Calculated properties

formula	space group	case	theory	result
Ta-Nb-Pd compound Ta2Nb5Pd	I4/mmm, #139	-	mTASK	electronic density of states near the Fermi level (within about 0.4 eV) 0.896 states/eV per atom
RuPt8	I4/mmm	Rh substituting for Pt (next to 10 Pt and 2 Ru), 1 in 24	r2SCAN+SOC	electronic density of states near the Fermi level (within about 0.4 eV) 1.386 states/eV per atom
Pd3Au5	Cmmm	-	DFT (PBEsol)	electronic density of states near the Fermi level (within about 0.4 eV) 0.586 states/eV per atom
Co-Ni-Cu-Al compound Co2NiCuAl4	Amm2, #38	V_Cu⁰ defect, 32-atom supercell	TM	electronic density of states near the Fermi level (within about 0.4 eV) 0.490 states/eV per atom
manganese tin selenide MnSnSe4	C2/m, #12	V_Se⁰ defect (next to 2 Mn and 1 Sn), 36-atom supercell	DFT (LDA)	electronic density of states near the Fermi level (within about 0.4 eV) 0.360 states/eV per atom; spin polarization near EF -4.05 %; M_tot per cell 18.03 μB; largest local magnetic moment (spin contribution) 3.357 μB
AlB2-type HfB2	P6/mmm	F substituting for B, 1 in 16	vdW-DF3-opt1	electronic density of states near the Fermi level (within about 0.4 eV) 0.184 states/eV per atom
Mg-Cd-Ag-Cu compound MgCdAgCu	F222, #22	-	hybrid DFT (HSE06)	electronic density of states near the Fermi level (within about 0.4 eV) 0.247 states/eV per atom
palladium copper antimonide PdCu4Sb	F-43m, #216	Pd_Sb⁰ defect, 24-atom supercell	r2SCAN+SOC	electronic density of states near the Fermi level (within about 0.4 eV) 0.397 states/eV per atom
HfWSi	Pnma	Ge substituting for Si, 1 in 8	DFT (PBEsol)	electronic density of states near the Fermi level (within about 0.4 eV) 0.398 states/eV per atom
titanium telluride Ti3Te	Pm-3n, #223	B_i⁰ defect, 32-atom supercell	DFT (r2SCAN)	electronic density of states near the Fermi level (within about 0.4 eV) 1.128 states/eV per atom
Co-Ag-Cu compound Co3Ag3Cu	R3m, #160	-	DFT (PBEsol)	electronic density of states near the Fermi level (within about 0.4 eV) 0.775 states/eV per atom; spin polarization near EF -60.85 %; largest local magnetic moment (spin contribution) 1.763 μB
Ba-Ca-Au compound BaCa2Au2	Cmc2_1, #36	V_Ca⁰ defect (4-fold site), 30-atom supercell	DFT (PBEsol)	electronic density of states near the Fermi level (within about 0.4 eV) 0.733 states/eV per atom